Computed values

ScNi2Ga (space group P63/mmc, #194) by r²SCAN → mean Bader effective charge Q_B of Sc 1.59 e, mean Bader effective charge Q_B of Ni -0.78 e, mean Bader effective charge Q_B of Ga -0.03 e
Y3Te2S (space group I4/mmm) by r²SCAN+rVV10 → mean Bader effective charge Q_B of Y 1.62 e, mean Bader effective charge Q_B of Te -1.51 e, mean Bader effective charge Q_B of S -1.84 e